Computed values

[WC] Bi2AsSe [C2/m]: electronic DOS in a window of about ±0.4 eV centered on the Fermi energy = 0.457 states/eV per atom
[DFT-PBEsol] CuS [Fm-3m]: electronic DOS in a window of about ±0.4 eV centered on the Fermi energy = 0.502 states/eV per atom, highest zone-center phonon frequency of the computed cell = 297.4 cm^-1
[DFT-HSE06] Pt2CuAs [Fm-3m]: calculated band gap = 0.00 eV
[PET-OMAD-S (machine-learned potential)] CdZn2SeTe2 [I-4m2]: min. optical phonon freq. at Γ (imag. as negative) = 43.09 cm^-1
[optB86b-vdW] RaNiBr6 [R-3m]: electronic DOS in a window of about ±0.2 eV centered on the Fermi energy = 0.458 states/eV per atom
[DFT-r2SCAN] Li5PS [P4/mmm], uniaxial [001] strain of +0.8%: unit-cell edge length a = 4.057 Å, c-axis lattice parameter = 6.035 Å, mass density = 1.634 g/cm³, average distance from each atom to its closest neighbor = 2.499 Å, shortest P nearest-neighbour distance = 2.602 Å, largest P–ligand distance in the first coordination shell = 2.869 Å
[DFT-HSE06] Rb2LiRhF6 [Fm-3m]: mean atomic volume = 14.2 A^3/atom
[DFT-HSE06] CaCd2PdPt [Cmcm]: enthalpy of formation = -0.58 eV/atom
[DFT-PBEsol] Rb2CaCd2O4 [C2/m]: enthalpy of formation = -1.53 eV/atom
[DFT-PBEsol] FeCo4Mn [P6/mmm], uniaxial [0001] strain of -2.4% (remark: doubtful): average transverse strain = 0.266 %
[DFT-r2SCAN] ScGaAl2N4 [Cmmm], -1% biaxial strain in the (100) plane: largest Al–ligand distance in the first coordination shell = 2.109 Å, out-of-plane strain ε_⊥ for the (100) orientation = 0.472 %
[HISS] ZrPdP [P-62m]: mean atomic volume = 15.8 A^3/atom
[PBEsol+D3] GaAl2As3 [P31m]: hole effective mass m_h* harmonically averaged over directions = 0.214 mₑ
[DFT-HSE06] Ca2Co2BSi [Immm], (100) plane strained biaxially by -3%, remaining dimensions unchanged: calculated band gap = 0.00 eV
[DFT-r2SCAN] LiSc2TaO6 [R3] (remark: without LO-TO splitting): highest optical phonon frequency at Γ = 749 cm^-1
[DFT-PBEsol] SnCSi6 [Pmm2]: electronic DOS in a window of about ±0.4 eV centered on the Fermi energy = 0.155 states/eV per atom, highest zone-center phonon frequency of the computed cell = 647.1 cm^-1, alloy formation enthalpy from the Pmmn parent compounds SnSi3 and CSi3 = 120.6 meV/atom
[DFT-HSE06] YSi2TaS8 [I-4m2]: CBM effective mass = 1.09 mₑ
[DFT-PBEsol] Sr2STe [P4/mmm]: min. optical phonon freq. at Γ (imag. as negative) = 52.73 cm^-1
[DFT-PBEsol] Pd5Sn [C2/m], biaxial ε_∥ = +1.5%, (010) plane: electronic DOS in a window of about ±0.2 eV centered on the Fermi energy = 0.736 states/eV per atom, strain-induced change in total energy = 3.520 meV/atom, avg. in-plane stress (+ = tension) = 2.187 GPa
[MACE-MPA-0 (machine-learned potential)] Ni4AgIn [Cmmm]: min. optical phonon freq. at Γ (imag. as negative) = 88.63 cm^-1
[PET-OMat-S (machine-learned potential)] CaCuMnGe2 [I-4m2]: Hill shear modulus = 40.70 GPa, Hill Young's modulus E_H = 102.3 GPa, elastic modulus C11 = 122.6 GPa, elastic modulus C12 = 29.13 GPa, elastic modulus C13 = 50.93 GPa, elastic modulus C33 = 127.8 GPa
[HSEsol] LiMgBN2 [I-4m2]: calculated band gap = 3.67 eV
[GFN1-xTB (tight binding)] Ga5P4As [I-4m2]: Hill shear modulus = 36.96 GPa, Hill Young's modulus E_H = 93.58 GPa, elastic modulus C11 = 122.3 GPa, elastic modulus C12 = 28.61 GPa, elastic modulus C13 = 49.12 GPa, elastic modulus C33 = 101.3 GPa
[DFT-r2SCAN] In3Al2P5 [I-4m2], (001) plane strained biaxially by +2%, remaining dimensions unchanged: strain-induced change in total energy = 9.682 meV/atom, avg. in-plane stress (+ = tension) = 3.158 GPa
[rigid-ion Morse (force field)] Ca2ZnO3 [Immm]: Hill shear modulus = 53.22 GPa, Hill Young's modulus E_H = 138.7 GPa, Voigt-Reuss-Hill Poisson ratio ν_VRH = 0.303, polycrystalline longitudinal sound velocity = 6.678 km s⁻¹, polycrystalline transverse sound velocity = 3.550 km s⁻¹, elastic Debye temperature θ_D = 506.4 K
[r2SCAN+D3(BJ)] TiMo2Se6 [P3m1], biaxial ε_∥ = -0.5%, (0001) plane: unit-cell edge length a = 3.342 Å, c-axis lattice parameter = 19.27 Å, mass density = 6.359 g/cm³, average distance from each atom to its closest neighbor = 2.530 Å, shortest Mo nearest-neighbour distance = 2.531 Å, largest Mo–ligand distance in the first coordination shell = 2.534 Å
[DFT-PBEsol] GeSi6C7 [I-4m2]: enthalpy of formation = -0.18 eV/atom
[DFT-PBEsol] PdNi5 [Cmmm]: mean atomic volume = 11.2 A^3/atom
[optB88-vdW] AgGa3As2S2 [P-4m2]: mean atomic volume = 23.4 A^3/atom
[DFT-PBEsol] Mg2TeSe [P4/nmm], periodic 2/2 multilayer: enthalpy of formation = -1.01 eV/atom
[DFT-HSE06] CdHgS2 [I-42d]: enthalpy of formation = -0.52 eV/atom
[DFT-r2SCAN] Ba2O8I3Br [C2]: mass density = 4.880 g/cm³, average distance from each atom to its closest neighbor = 1.967 Å, unit-cell edge length a = 6.519 Å, unit-cell parameter b = 14.44 Å, c-axis lattice parameter = 6.244 Å, lattice parameter β (conventional cell) = 90.81 °